Simulation summary

Q: What does HSE06 on r2SCAN geometries give for the 90 O atoms in amorphous Ga-Zn-O with Ga:Zn = 1:1 (defect-free, quenched sample 6) (remark: such values missed their lab check; a learned potential made the glass)?
A: The mean abs(C_Q) of O-17 over all sites is 4.47 MHz, the mean abs(C_Q) of ¹⁷O (66 sites, O–metal CN = 3) is 5.07 MHz and the mean abs(C_Q) of ¹⁷O (24 sites, O–metal CN = 4) is 2.83 MHz.